At the DFT (LDA) level, the (010) ordered In0.5Ga0.5Sb surface (Cm, #8) (11.4 Å thick film) shows a work function of 4.54 eV.